Calculated properties

- BiO2(111) covered by BaAgP(0001): r2SCAN+rVV10 with HSE06 band edges valence offset (film less substrate) 1.61 eV, conduction offset (film less substrate) 0.0357 eV